Simulation summary

* InGaZnO4 (amorphous, quench rate = 270 K/ps), O atom (bonded to 2 In and 1 Ga; 3.40 Å from the defect) at an O vacancy holding one H (charge +1; as H on metal; the missing O was bonded to 2 In and 2 Zn; nearest metals In at 1.9 Å, In at 2.4 Å, Zn at 2.8 Å, Zn at 2.8 Å and Zn at 3.0 Å): r2SCAN (remark: such values missed their lab check; a learned potential made the glass) ¹⁷O quadrupole coupling C_Q (eQV_zz/h) 4.81 MHz, asymmetry ηQ of the quadrupole coupling tensor 0.48